Simulation summary

DD-PBE0 on HSE06 geometries gives a nearest-neighbor Va_Ga–Se_As pair in zinc-blende GaAs (charge -1, spin 1/2, about Cs symmetry, nucleus: As with 4 Ga at 2.45 to 2.47 Å, 4.15 Å from the atom with the most spin, mean of 2 alike) (remark: probably depends on the cell's size) a net spin within the atom's Voronoi cell of 0.025 electrons. HSE06 predicts that a nearest-neighbor Si_Hf–Sc_Hf pair in o-HfO2 (Pca21, No. 29) (charge -2, spin 1/2, about C1 symmetry, nucleus: Sc with 7 O at 2.13 to 2.35 Å, part of the defect, 3.25 Å from the atom with the most spin) (remark: the electron may be partly the host's own) has a net spin within the atom's Voronoi cell of 0.007 electrons, a s-orbital spin population in the atom's PAW sphere of 0.001 electrons, a l = 1 component of the spin population in the atom's PAW sphere of 0.001 electrons and a d-orbital spin population in the atom's PAW sphere of 0.007 electrons. DD-PBE0 on HSE06 geometries gives a nearest-neighbor Va_Ga–Si_Ga pair in cubic GaP (charge 0, spin 1, about Cs symmetry, nucleus: P with 4 Ga at 2.36 to 2.38 Å, 3.84 Å from the atom with the most spin, mean of 2 alike) a net spin within the atom's Voronoi cell of 0.045 electrons. HSE06 gives Ag on Ti's site in tetragonal SrTiO3 (I4/mcm) (charge -2, spin 1/2, about Ci symmetry, nucleus: Ti with 6 O at 1.80 to 2.02 Å, 3.89 Å from the atom with the most spin, mean of 2 alike) (remark: some of the distortion may be the host's own) a net spin within the atom's Voronoi cell of 0.011 electrons, a s-orbital spin population in the atom's PAW sphere of 0.001 electrons, a l = 1 component of the spin population in the atom's PAW sphere of 0.003 electrons and a d-orbital spin population in the atom's PAW sphere of 0.012 electrons. PBEsol on HSE06 geometries gives Cr_Si in β-SiC (3C polytype, charge 0, spin 1, about Td symmetry, nucleus: Si with 4 C at 1.89 Å, 4.36 Å from the atom with the most spin, mean of 6 alike) a net spin within the atom's Voronoi cell of 0.000 electrons. DD-PBE0 on HSE06 geometries gives a nearest-neighbor Y_Hf–P_Si pair in hafnon (HfSiO4) (charge +1, spin 1/2, about Cs symmetry, nucleus: P with 4 O at 1.53 to 1.54 Å, part of the defect, 5.28 Å from the atom with the most spin) a net spin within the atom's Voronoi cell of 0.000 electrons. PBEsol on HSE06 geometries predicts that a nearest-neighbor Ga_Hf–F_O pair in ordered Hf0.5Zr0.5O2 (Pc, No. 7) (polar orthorhombic phase, Hf and Zr in alternate (001) planes, charge -1, spin 1/2, on the O site with 2 Hf and 1 Zr at a mean 2.11 Å, about C1 symmetry, nucleus: F with 1 Hf at 2.07 Å and 1 Zr at 2.20 Å, part of the defect, 2.54 Å from the atom with the most spin) (remark: this charge is never the stable one) has a net spin within the atom's Voronoi cell of 0.035 electrons. HSE06 predicts that Al on La's site next to F on O's site in hexagonal La2O3 (P-3m1) (charge 0, spin 1/2, on the O site with 6 La at a mean 2.73 Å, about C1 symmetry, nucleus: La with 7 O at 2.33 to 2.74 Å, 3.86 Å from the atom with the most spin) (remark: the cell is far too small for this state) has a net spin within the atom's Voronoi cell of 0.005 electrons, a d-orbital spin population in the atom's PAW sphere of 0.003 electrons and a Nf↑ − Nf↓ in the atom's PAW sphere of 0.002 electrons. HSE06 predicts that a nearest-neighbor F_i–F_O pair in baddeleyite (ZrO2) (charge -1, spin 1/2, on the O site with 3 Zr at a mean 2.09 Å, about C1 symmetry, nucleus: F with 3 Zr at 2.19 to 2.34 Å, 1 F at 2.27 Å and 1 O at 2.39 Å, part of the defect, 2.31 Å from the atom with the most spin) has a net spin within the atom's Voronoi cell of 0.015 electrons and a l = 1 component of the spin population in the atom's PAW sphere of 0.003 electrons. HSE06 predicts that a nearest-neighbor Sn_Si–Pt_Si pair in diamond cubic Si (Fd-3m, No. 227) (charge -1, spin 1/2, about C1 symmetry, nucleus: Si with 4 Si at 2.35 to 2.37 Å, 3.86 Å from the atom with the most spin) (remark: sensitive to the k-mesh) has a net spin within the atom's Voronoi cell of 0.039 electrons, a s-orbital spin population in the atom's PAW sphere of 0.003 electrons, a l = 1 component of the spin population in the atom's PAW sphere of 0.007 electrons and a d-orbital spin population in the atom's PAW sphere of 0.004 electrons. r2SCAN on HSE06 geometries predicts that F on O's site next to Zr on Al's site in α-Al2O3 (R-3c) (charge -1, spin 1/2, about C1 symmetry, nucleus: F with 1 Al at 1.73 Å and 1 Zr at 2.11 Å, part of the defect, 2.11 Å from the atom with the most spin) has a net spin within the atom's Voronoi cell of 0.066 electrons. r2SCAN on HSE06 geometries predicts that Os_Ti in rutile (TiO2) (charge +1, spin 3/2, about D2h symmetry, nucleus: Ti with 6 O at 1.89 to 2.01 Å, 3.02 Å from the atom with the most spin, mean of 2 alike) has a net spin within the atom's Voronoi cell of 0.012 electrons. DD-PBE0 on HSE06 geometries gives Sb_N in w-AlN (charge -1, spin 1/2, about Cs symmetry, nucleus: Al with 4 N at 1.86 to 1.90 Å, 4.92 Å from the atom with the most spin, mean of 2 alike) a net spin within the atom's Voronoi cell of 0.011 electrons. r2SCAN on HSE06 geometries predicts that a nearest-neighbor S_O–Cu_Zn pair in wurtzite ZnO (P63mc, No. 186) (charge +1, spin 1, about Cs symmetry, nucleus: Cu with 3 O at 1.88 to 1.90 Å and 1 S at 2.24 Å, part of the defect and with the most spin) (remark: another electronic state than HSE06's) has a net spin within the atom's Voronoi cell of 0.801 electrons. r2SCAN on HSE06 geometries predicts that a nearest-neighbor Zr_Y–F_O pair in bixbyite Y2O3 (charge -1, spin 1/2, on the Y site with 6 O at a mean 2.28 Å, about C1 symmetry, nucleus: F with 3 Y at 2.27 to 2.38 Å, part of the defect, 2.31 Å from the atom with the most spin) has a net spin within the atom's Voronoi cell of 0.004 electrons. PBEsol on HSE06 geometries gives Zn_Mg in rock-salt MgO (charge +1, spin 1/2, about D2h symmetry, nucleus: Mg with 6 O at 2.07 to 2.13 Å, 2.13 Å from the atom with the most spin, mean of 4 alike) (remark: not a gapped ground state in this method) a net spin within the atom's Voronoi cell of -0.002 electrons. DD-PBE0 on HSE06 geometries predicts that Sc on Ga's site next to a vacancy of N in wurtzite GaN (P63mc) (charge -1, spin 1, about Cs symmetry, nucleus: Ga with 4 N at 1.94 to 1.95 Å, 5.08 Å from the atom with the most spin) (remark: the ground state is unsure) has a net spin within the atom's Voronoi cell of 0.013 electrons. HSE06 predicts that C on N's site next to C on N's site in Si2N2O (Cmc21) (charge -1, spin 1/2, about C1 symmetry, nucleus: Si with 1 O at 1.64 Å, 2 N at 1.72 to 1.73 Å and 1 C at 1.79 Å, 1.79 Å from the atom with the most spin) has a net spin within the atom's Voronoi cell of 0.020 electrons, a s-orbital spin population in the atom's PAW sphere of -0.003 electrons, a l = 1 component of the spin population in the atom's PAW sphere of -0.003 electrons and a d-orbital spin population in the atom's PAW sphere of 0.010 electrons.